Calculated properties

compound & system & method & remark & mean Si nearest-neighbour bond length [Å] & smallest interatomic separation between Si and its nearest neighbors (NN) [Å] & longest Si nearest-neighbor bond length [Å] & off-site displacement of the silicon atom [Å] & magnetic moment per dopant atom [Bohr magnetons] & mean nearest-neighbour distance at the substitution site in the pristine host [Å] \\
\hline
GaN (P63mc) with Si on 2.08% of the N sites (9.2×10²⁰ cm⁻³) & periodic array of neutral dopants, at the undoped r2SCAN lattice, site symmetry 3m & DFT (r2SCAN) & not checked against measurements & 2.230 & 2.211 & 2.236 & 0.04 & 1 & 1.948 \\